DFT results

compound	space group	system	method	result
Mg2CdZnSe4	Pm	under uniaxial strain of -1% in the [100] direction	PBE	strain-induced change in total energy 0.519 meV per atom; stress along the uniaxial loading direction (positive for tension) -0.617 GPa
tetragonal HfO2	-	biaxially strained by -1.5% in the (001) plane	PET-MAD-S 1.6+D3(BJ) (machine-learned potential)	strain-induced change in total energy 9.730 meV per atom; average in-plane normal stress (+ tensile, − compressive) -9.629 GPa